trigonal BaZnO2 (P3121, No. 152) | HSE06, with a core hole | HSE06 site-to-site O 1s BE range (max − min): 0.00 eV